Ti2Sn (Cmcm) by DFT (r2SCAN) → calculated band-gap energy 0.0 eV